{"compound": "Pnma BaCO3 (001) grown on F-43m BP (111)B", "method": "r²SCAN+rVV10", "work of separation [J/m²]": 0.74, "shortest distance across [Å]": 1.45, "interface dipole [eV]": -3.64}
{"compound": "I4/mmm TiH2(101) on Pmn21 WTe2(001)", "method": "r²SCAN+rVV10", "work of separation [J/m²]": 0.53, "shortest distance across [Å]": 2.60, "contact potential [eV]": -0.47}
{"compound": "F-43m ZnSe (100) grown on P2_1/c ZnAs2 (100)", "method": "r²SCAN+rVV10", "work of separation [J/m²]": 0.56, "shortest distance across [Å]": 2.41, "interface dipole [eV]": 0.68}
{"compound": "Sb(0001) on CeO2(110) (fluorite structure)", "method": "r²SCAN+rVV10", "remark": "this method failed a lab check: a work of adhesion's change between two substrates", "work of separation [J/m²]": 0.41, "work of adhesion (at most twice the metal's surface energy) [J/m²]": 0.41, "contact angle [degrees]": 69}
{"compound": "Sb (0001) coating on YPO4 (100) (zircon structure)", "method": "r²SCAN+rVV10", "remark": "this method failed a lab check: a work of adhesion's change between two substrates", "work of separation [J/m²]": 0.32, "work of adhesion (at most twice the metal's surface energy) [J/m²]": 0.32, "contact angle [degrees]": 86}
{"compound": "P2_1/m Ir4Si5 (001) grown on Fm-3m Ag (100)", "method": "r²SCAN+rVV10", "work of separation [J/m²]": 2.23, "shortest distance across [Å]": 2.38, "contact potential [eV]": 0.09}
{"compound": "P6_3/mmc Ti3AlC2 (0001) grown on I4_1/amd TiO2 (112)", "method": "r²SCAN+rVV10", "remark": "this method failed a lab check: work of separation", "work of separation [J/m²]": 3.00}
{"compound": "Pm-3m NbO (110) grown on Ia-3 Lu2O3 (110)", "method": "r²SCAN+rVV10", "remark": "this method failed a lab check: work of separation", "work of separation [J/m²]": 1.49}
{"compound": "Fd-3m YNi2(100) on Fm-3m HfN(100)", "method": "r²SCAN+rVV10", "work of separation [J/m²]": 2.59, "shortest distance across [Å]": 1.89, "contact potential [eV]": 1.77}
{"compound": "Ia-3 In2O3(100) on P21/m TiS3(001)", "method": "r²SCAN+rVV10", "work of separation [J/m²]": 0.34, "shortest distance across [Å]": 1.56, "interface dipole [eV]": 0.45}
{"compound": "F-43m GaSb (100) grown on Pbcn Rh2S3 (100)", "method": "r²SCAN+rVV10", "work of separation [J/m²]": 1.45, "shortest distance across [Å]": 2.45, "interface dipole [eV]": -0.85}
{"compound": "Fd-3m Si (110) grown on P-4m2 AlInP2 (112) [zincblende (110)], coincidence cell 2", "method": "r²SCAN+rVV10", "work of separation [J/m²]": 2.46, "shortest distance across [Å]": 2.29, "interface dipole [eV]": 0.36}
{"compound": "P21/c ZrO2(110) on P212121 BaGeO3(001)", "method": "r²SCAN+rVV10", "work of separation [J/m²]": 1.22, "shortest distance across [Å]": 2.19, "interface dipole [eV]": 1.51}
{"compound": "Fm-3m Li2Se (110) grown on Cm InGa3N4 (010) [wurtzite (11-20)]", "method": "r²SCAN+rVV10", "work of separation [J/m²]": 1.10, "shortest distance across [Å]": 1.91, "interface dipole [eV]": -0.67}
{"compound": "I4/mmm TaNi2(001) on R-3m Bi4Te3(01-15)", "method": "r²SCAN+rVV10", "remark": "this method failed a lab check: work of separation", "work of separation [J/m²]": 2.57}
{"compound": "P63/mmc Hf(0001) on P-3m1 PtTe2(0001)", "method": "r²SCAN+rVV10", "work of separation [J/m²]": 2.10, "shortest distance across [Å]": 2.79, "contact potential [eV]": 0.29}